Q: What does PBEsol give for a sheet of SnS₂ (biaxial in-plane strain ε = +1.5%)?
A: The ionization energy is 6.9 eV.

Q: What does HSE06@PBE give for trigonal ordered ZnSe₀.₅Te₀.₅ (space group P3m1, No. 156) (under +3% shear between [11-20] and [1-100])?
A: The calculated smallest direct gap is 1.124 eV.
When unstrained ZnSe0.5Te0.5 (alloy, F-43m) is measured, the band gap is 2.12 eV.

Q: What does PBE give for rhombohedral ordered Ta₀.₅Nb₀.₅C (space group R-3m, No. 166) (biaxial ε∥ = +3.6%, (0001) plane)?
A: The lattice constant a is 3.282 Å, the lattice constant c is 15.15 Å, the density is 10.50 g/cm³, the mean distance to the nearest neighbour is 2.272 Å, the shortest distance from Ta to its first shell of neighbours is 2.267 Å and the longest distance from Ta to its first shell of neighbours is 2.267 Å.

Task: estimate the PBEsol result for L12 LaSn3 (space group Pm-3m) (+2.25% uniaxial strain along [001]) (remark: without LO-TO splitting).
Answer: highest zone-center phonon frequency 147 cm-1

Task: estimate the MACE-MPA-0 (machine-learned potential) result for tetragonal Ba₂PbSnO₆ (space group P4/mmm, No. 123) (uniaxially strained by +0.75% along [100]).
Answer: energy relative to the unstrained cell 0.441 meV/atom and uniaxial stress, positive in tension 1.209 GPa

Q: What does PBEsol give for orthorhombic LaAlO₃ (space group Imma, No. 74)?
A: The longest distance from La to its first shell of neighbours is 2.911 Å.

Task: estimate the r²SCAN result for orthorhombic PbSrTi₂O₆ (space group Pmm2, No. 25) (fixed PbSrHf₂O₆ cell).
Answer: calculated band gap 2.1 eV
Experiment gives Pb0.5Sr0.5TiO3 (alloy) an optical gap of 3.55 eV (film).

Q: What does SevenNet-l3i5 (machine-learned potential) give for ScTaGa2As2 (space group F222) (+1.5% biaxial strain in the (100) plane, other dimensions held)?
A: The energy relative to the unstrained cell is 6.713 meV/atom and the mean in-plane stress, positive in tension is 3.896 GPa.

Q: What does PET-OMat-S (machine-learned potential) give for In6Al2N7P (space group Cm)?
A: The formation energy is -0.2 eV/atom.

Task: estimate the rev-vdW-DF2 result for SnGeSb8Te14 (space group P2/m) (remark: doubtful: the gap is so narrow that the bands may be crossed or inverted).
Answer: calculated band gap 0.0 eV

Q: What does PBEsol give for orthorhombic Sr₃ZrSn₂O₉ (space group Cmmm, No. 65) (biaxial ε∥ = +1%, (010) plane)?
A: The energy relative to the unstrained cell is 2.329 meV/atom and the mean in-plane stress, positive in tension is 2.924 GPa.

Q: What does r²SCAN give for rock-salt SrSe?
A: The Poisson's ratio (Hill average) is 0.227, the longitudinal speed of sound in a polycrystal is 4.355 km/s, the transverse speed of sound in a polycrystal is 2.589 km/s and the elastic Debye temperature is 271.8 K.

Task: estimate the PBE result for monoclinic PtV₂P₂Br₂ (space group C2/m, No. 12) (uniaxially strained by -1% along [100]).
Answer: volume 19 Å³/atom

Q: What does PBE0 give for hexagonal LiBaAs (space group P-6m2, No. 187)?
A: The calculated band gap is 1.9 eV.

Q: What does r²SCAN give for hexagonal InGa₂Sb₃ (space group P6₃mc, No. 186)?
A: The volume is 31 Å³/atom.

Task: estimate the optB88-vdW result for 2H-TaS₂ (space group P6₃/mmc, No. 194) (1.5 GPa).
Answer: density of states within about 0.2 eV of the Fermi level 0.766 states/eV per atom